Computed values

CoScO₃ [R3c] / r2SCAN+rVV10 / formation energy from the elements -2.6 eV/atom
Li2MgCrRe2B6P12 [P31m] / HSE06 / formation energy from the elements -0.5 eV/atom
NaSrLaZn₃O₆ [P2₁2₁2₁] / r2SCAN / formation energy from the elements -2.3 eV/atom
SrPb₂ [Pnma] / r2SCAN / formation energy from the elements -0.5 eV/atom
La₄Nb₄W₅O₂₇ [Cmmm] / r2SCAN / formation energy from the elements -2.8 eV/atom
Na₂LiP₇ [P1̄] / r2SCAN / formation energy from the elements -0.4 eV/atom
Lu₂GeI₂ [R3̄m] / r2SCAN+D4 / formation energy from the elements -1.3 eV/atom
α-plumbous fluoride [Pnma] / r2SCAN+rVV10 / formation energy from the elements -2.6 eV/atom [experiment: formation enthalpy -664 kJ/mol, or -2.294 eV/atom (orthorhombic)]
Ca₂FeOsO₆ [P2₁/c] / r2SCANh / formation energy from the elements -2.3 eV/atom
PtHgZn [I4mm] / r2SCAN+rVV10 / formation energy from the elements -0.2 eV/atom
TiO2(B) [C2/m] / r2SCAN / formation energy from the elements -3.3 eV/atom [experiment: TiO2 (rutile, P42/mnm): formation enthalpy -945 kJ/mol (298.15 K)]
CuSi₂N₃ [Cmc2₁] / r2SCAN+rVV10 / formation energy from the elements -0.9 eV/atom
Cs₂VO₃ [Cmcm] / r2SCAN+U / formation energy from the elements -2.2 eV/atom
CaCu2O3 [Cmmm] / r2SCAN+U / formation energy from the elements -1.6 eV/atom
Ni₉O₁₃ [C2/m] / r2SCAN+U / formation energy from the elements -1.0 eV/atom
Sn₇Sb₂Te₂ [R3̄m] / PBEsol / formation energy from the elements -0.1 eV/atom